DFT results

Task: estimate the PBEsol+DMFT result for Cd substituting for Nb in NbS [P3m1] (1 in 18).
Answer: maximum dynamically screened moment of a d shell in the paramagnetic state 0.131 Bohr magnetons and largest unscreened (instantaneous) d-shell local moment 1.728 Bohr magnetons